Simulation summary

Crystal & Case & Method & Remark & Net s spin on the atom (in its PAW sphere) [electrons] & Net p spin on the atom (in its PAW sphere) [electrons] \\
\hline
glassy InGaZnO$_{4}$ & O atom (neighbours Ga at 1.81 Å (which has 4 O), Zn at 1.92 Å (4 O), Zn at 2.04 Å (5 O); 2.57 Å from the defect) at interstitial H (charge 0; as H on metal; nearest metals Zn at 1.7 Å, In at 2.2 Å, Ga at 2.7 Å, Ga at 3.1 Å and Ga at 3.2 Å) & r2SCAN meta-GGA & a learned potential made the glass; the structure isn't a minimum in HSE06; this form is never the stable one in HSE06 & 0.002 & 0.121 \\